Computed values

With DFT (r2SCAN), we obtain for Ta$_6$Zn$_7$ (R-3m) a width of hyperbolic range of 0.00 eV and a mean interband ε2 from 800 to 2500 nm of 45.